{"compound": "Co₂NiSi₃", "space_group": "No. 164", "method": "HSE", "density of states N(E) averaged over approximately EF ± 0.2 eV [states/eV per atom]": 0.299}
{"compound": "Pd₄Ag₃Ga", "space_group": "No. 139", "method": "GGA-PBEsol", "density of states N(E) averaged over approximately EF ± 0.2 eV [states/eV per atom]": 0.241, "isotropic shear modulus μ (Hill approximation) [GPa]": 44.03, "isotropic Young's modulus in the Voigt–Reuss–Hill (VRH) scheme [GPa]": 121.0, "elastic tensor component C11 [GPa]": 216.5, "elastic tensor component C12 [GPa]": 106.3, "elastic tensor component C13 [GPa]": 153.0}
{"compound": "(110)-oriented CoSn₄ surface", "space_group": "No. 142", "system": "6.5 Å thick film", "method": "HSE12", "density of states N(E) averaged over approximately EF ± 0.2 eV [states/eV per atom]": 0.437}
{"compound": "CaY2As2", "space_group": "P4/mbm", "system": "(100) surface, 11.6 Å film", "method": "HLE17", "density of states N(E) averaged over approximately EF ± 0.2 eV [states/eV per atom]": 0.463}